DFT results

[r2SCAN+rVV10] GaSe0.896S0.104 [P63/mmc], random alloy: ΔHf = -0.69 eV per atom
[DFT-r2SCAN] AgPtGaO4 [Imma], (001) surface, ending in half a plane of Ga over 2 O: outward displacement of the outermost Ga atoms relative to the slab centre = -0.16 Å